When TiMoReSe6 [Cm] (-3.6% biaxial strain in the (010) plane, other dimensions held) is calculated with rev-vdW-DF2, the electronic density of states near the Fermi level (within about 0.2 eV) is 0.286 states/eV per atom, the E_strain is 23.35 meV atom⁻¹ and the mean biaxial stress (tension positive) is -5.466 GPa.
We ran rev-vdW-DF2 on ZrPt2Se4Te2 [P3m1] and found that its electronic density of states near the Fermi level (within about 0.2 eV) is 0.248 states/eV per atom.
We ran HSE12s on Hf4InBi [Cmmm] and found that its electronic density of states near the Fermi level (within about 0.2 eV) is 0.362 states/eV per atom.
When Ru5Pt4Mn [P4/mmm] is calculated with DFT-r2SCAN (remark: not the ground state; doubtful), the electronic density of states near the Fermi level (within about 0.2 eV) is 1.256 states/eV per atom.
We ran BEEF-vdW on Ta6FeAlGa [P-6] and found that its electronic density of states near the Fermi level (within about 0.2 eV) is 0.602 states/eV per atom.
When W3VCrN5 [R3m] (at 1.5 GPa) is calculated with DFT-r2SCAN (remark: not the ground state), the electronic density of states near the Fermi level (within about 0.2 eV) is 0.496 states/eV per atom, the spin polarisation of the electronic states near the Fermi level is 34.52 % and the max. atomic spin moment ms is 2.792 μB.
We ran DFT-r2SCAN on Hf4ZnGaN2 [P-6m2] (+3% [11-20] uniaxial strain) and found that its electronic density of states near the Fermi level (within about 0.2 eV) is 0.288 states/eV per atom, its E_strain is 10.08 meV atom⁻¹ and its uniaxial normal stress (compression negative) is 6.989 GPa.
We ran v2-sregTM on LuVF6 [Fm-3m] (remark: doubtful: the average over energy may be far from the value at the Fermi level itself, and can even change the other way) and found that its electronic density of states near the Fermi level (within about 0.2 eV) is 0.928 states/eV per atom.
We ran MGGAC on RuIr8 [I4/mmm] and found that its electronic density of states near the Fermi level (within about 0.2 eV) is 0.799 states/eV per atom.
We ran r²SCAN-L on Ti4Mo3 [C2/m] ((100) plane strained biaxially by +3%) (remark: doubtful: the average over energy may be far from the value at the Fermi level itself, and can even change the other way) and found that its electronic density of states near the Fermi level (within about 0.2 eV) is 1.351 states/eV per atom.
We ran r²SCAN+rVV10 on CoNi3 [P-6m2] ((0001) plane strained biaxially by +1%) and found that its electronic density of states near the Fermi level (within about 0.2 eV) is 1.184 states/eV per atom, its mean magnitude of the group velocity on the Fermi surface is 2.958 10⁵ m/s, its spin polarisation of the electronic states near the Fermi level is -76.20 %, its max. atomic spin moment ms is 1.996 μB, its E_strain is 3.289 meV atom⁻¹ and its mean biaxial stress (tension positive) is 4.688 GPa. In experiments on unstrained CoNi3 (Fm-3m), the ordered moment is 1.9 μB (for Co, neutron diffraction).
When PtCoAl [C2/m] is calculated with DFT-r2SCAN, the electronic density of states near the Fermi level (within about 0.2 eV) is 0.533 states/eV per atom, the spin polarisation of the electronic states near the Fermi level is -50.46 % and the max. atomic spin moment ms is 1.709 μB.
When Ta5VCr2 [I4/mmm] is calculated with DFT-r2SCAN, the electronic density of states near the Fermi level (within about 0.2 eV) is 1.284 states/eV per atom.
We ran rSCAN on Ca5Au4Ga [P4/mmm] (remark: doubtful) and found that its electronic density of states near the Fermi level (within about 0.2 eV) is 0.649 states/eV per atom.
We ran BEEF-vdW on Y2Ru3Au [R-3m] (with the lattice vectors of Y2Ru3Cu) and found that its electronic density of states near the Fermi level (within about 0.2 eV) is 1.120 states/eV per atom.
When TiZnAl [P6_3/mmc] (-2% [1-100] uniaxial strain) is calculated with DFT-r2SCAN (remark: doubtful), the electronic density of states near the Fermi level (within about 0.2 eV) is 0.476 states/eV per atom.
We ran MVS on TiS [P-6m2] (+0.8% biaxial strain in the (11-20) plane) and found that its electronic density of states near the Fermi level (within about 0.2 eV) is 0.155 states/eV per atom and its mean magnitude of the group velocity on the Fermi surface is 2.374 10⁵ m/s.
When WRh3 [P6_3/mmc] is calculated with WC, the electronic density of states near the Fermi level (within about 0.2 eV) is 0.751 states/eV per atom.
We ran DFT (LDA) on TiPtNi2Al4 [R3m] and found that its electronic density of states near the Fermi level (within about 0.2 eV) is 0.650 states/eV per atom.
When BaBiN3 [Pm-3m] is calculated with HSE12, the electronic density of states near the Fermi level (within about 0.2 eV) is 0.783 states/eV per atom.
We ran r²SCAN+rVV10 on body-centered cubic columbium (biaxially strained by +1.6% in the (110) plane, cell otherwise fixed) and found that its electronic density of states near the Fermi level (within about 0.2 eV) is 1.515 states/eV per atom, its mean magnitude of the group velocity on the Fermi surface is 5.608 10⁵ m/s, its E_strain is 10.78 meV atom⁻¹ and its mean biaxial stress (tension positive) is 5.793 GPa.
We ran r²SCAN+rVV10 on Ca2IrAlO6 [C2/m] and found that its electronic density of states near the Fermi level (within about 0.2 eV) is 0.311 states/eV per atom, its spin polarisation of the electronic states near the Fermi level is -92.61 % and its max. atomic spin moment ms is 1.085 μB.
We ran SG4 on ScInTe2 [R-3m] and found that its electronic density of states near the Fermi level (within about 0.2 eV) is 0.225 states/eV per atom and its mean magnitude of the group velocity on the Fermi surface is 3.416 10⁵ m/s.
When Y2Re2CSi2 [C2/m] (at 3 GPa) is calculated with DFT-PBEsol, the electronic density of states near the Fermi level (within about 0.2 eV) is 0.533 states/eV per atom.